Crystal  Space group  Case  Theory  Remark  Magnetic moment [Bohr magnetons per atom]  measured
CrSi  Pm-3m  -  AM05  -  0.37  -
eta-Fe5Si3  -  -  GGA-PBEsol  -  0.89  saturation moment per atom 0.606 μB (D8_8 (Mn5Si3 type), 0 K)
MnK6O4  P6_3mc  spins alternating (0001) planes  GGA-PBEsol  -  0.00  -
MnPS3  C2/m  +0.75% uniaxial strain along [010]  LDA  -  0.00  -
NiCo2Fe2  R3m  -  r²SCAN  -  1.97  -
AgNi  P-6m2  -  GGA-PBEsol  doubtful  0.12  -
MoTi3CrN5  I4mm  -  GGA-PBEsol  not the ground state  0.21  -
VTiO4  I-4m2  +2.25% biaxial strain in the (110) plane, other dimensions held  GGA-PBEsol  -  0.16  -